## triclinic Ca1 Mg5 O12 Te2 (P1)
r²SCAN results
cell volume per atom: 11.6 Å^3/atom

## monoclinic Ca2 La2 Ni2 O7 (C2/m)
r²SCAN+U results
cell volume per atom: 13.0 Å^3/atom